Computed values

harmonic transition-state theory on r²SCAN+rVV10//rev-vdW-DF2 gives formation of cyclo[CH(O)CH2CHCHCHCH]* and H* from cyclo[CH(O)CH2CH2CHCHCH]* on the Rh(111) facet (remark: the same calculation in rev-vdW-DF2 missed its lab check on barriers; the slab's lower magnetic state isn't used) a log10 of the forward rate constant in s⁻¹ (200 °C) of 9.2, a log10 of the forward rate constant in s⁻¹ (300 °C) of 9.8, a log10 of the forward rate constant in s⁻¹ (400 °C) of 10.3 and a log10 of the backward rate constant in s⁻¹ (300 °C, per site at unit coverages) of 6.9.